Simulation summary

| Formula | Symmetry | System | Functional | Remark | Result |
|---|---|---|---|---|---|
| hexagonal YTlSSe | P63mc | Br-on-S substitution (Br_S), sublattice concentration 1/8 | LC-ωPBE | - | theoretical ε(lowest unoccupied) − ε(highest occupied) 4.160 eV; total spin moment per cell 1 μ_B; largest local magnetic moment (spin contribution) 0.139 μ_B |
| monoclinic Hg2Zn3Te5 | Cm | - | DFT (PBEsol) | - | theoretical ε(lowest unoccupied) − ε(highest occupied) 0.120 eV |
| In2Ga2AlN5 | Cm | neutral N interstitial, 30-atom cell | r2SCAN meta-GGA | - | theoretical ε(lowest unoccupied) − ε(highest occupied) 0.000 eV |
| cubic NaTl2AlF6 | Fm-3m | Hg-on-Tl substitution (Hg_Tl), sublattice concentration 1/8 | DD-RSH-CAM | - | theoretical ε(lowest unoccupied) − ε(highest occupied) 3.438 eV; total spin moment per cell 1 μ_B; largest local magnetic moment (spin contribution) 0.618 μ_B |
| tetragonal Ga2Se2Te | I41md | Ti-on-Ga substitution (Ti_Ga), sublattice concentration 1/16 | HSE06 hybrid DFT | - | theoretical ε(lowest unoccupied) − ε(highest occupied) 1.986 eV; total spin moment per cell 1 μ_B; largest local magnetic moment (spin contribution) 0.897 μ_B |
| monoclinic Ga6AlAs4Sb3 | Cm | neutral As monovacancy (V_As) (site 3 of 4), 42 atoms/cell | HSE06 hybrid DFT | - | theoretical ε(lowest unoccupied) − ε(highest occupied) 0.000 eV |
| orthorhombic Ba3SnO | Imma | neutral O monovacancy (V_O), 30 atoms/cell | r2SCAN meta-GGA | doubtful: the moment doesn't fit the electron count, so bands are partly filled on this k-mesh | theoretical ε(lowest unoccupied) − ε(highest occupied) 0.000 eV |
| ZnSnSb2 | I-42d | Hf substituting for Zn, 1 in 8 | r2SCAN meta-GGA | - | theoretical ε(lowest unoccupied) − ε(highest occupied) 0.000 eV |